First-principles data

Compound	Space group	System	Method	Result
Ga<sub>2</sub>Al<sub>3</sub>N<sub>5</sub>	R3m	Vac<sub>N</sub><sup>0</sup> (site 1 of 5), 40-atom cell, from the pure elements	r2SCAN+D3(BJ)	formation energy E<sub>f</sub> 4.3 eV
L12 VRh<sub>3</sub>	-	(311) facet, 6.8 Å film	r2SCAN+D3(BJ)	theoretical energy gap 0.0 eV
K<sub>2</sub>TeSe<sub>3</sub>	P2<sub>1</sub>/c	(001) facet, 6.3 Å film	r2SCAN	EA 3.1 eV
Li4SrBi2	R-3m	(11-20) surface, 9.5 Å film	PBEsol	EA 3.0 eV
La<sub>3</sub>AlO<sub>6</sub>	Cmc2<sub>1</sub>	H<sub>O</sub> (site 3 of 4), 1 in 24	PBEsol	total spin moment m<sub>s</sub> of the cell 1 μ_B; largest atomic spin magnetic moment 0.044 μ_B
In<sub>5</sub>P<sub>2</sub>As<sub>3</sub>	I-4m2	(100) facet, 8.5 Å film	MVS	ionization energy 5.6 eV
Li<sub>2</sub>BaMg<sub>2</sub>Si<sub>2</sub>	R-3m	Cd<sub>Li</sub>, 1 in 14	BLYP	near-Fermi-level density of states (DOS, window half-width ≈ 0.4 eV) 0.160 states/eV per atom
Sc<sub>2</sub>NiAl<sub>4</sub>Ge<sub>2</sub>	I4/mmm	(001) facet, 9.3 Å film	HSEsol	electron work function 3.3 eV
TiCoPtGa	I-4m2	-	r2SCAN	formation energy per atom -0.7 eV per atom
W<sub>2</sub>Mo	I4/mmm	(001) facet, 9.4 Å film	HSE03	theoretical energy gap 0.0 eV
YIrZn	Cmcm	-	PET-OMAD-S (machine-learned potential)	formation energy per atom -0.7 eV per atom
La<sub>2</sub>SnPbO<sub>2</sub>	P4mm	-	PBEsol	mixing energy relative to LaSnO and LaPbO in the P4/nmm structure 2.545 meV atom⁻¹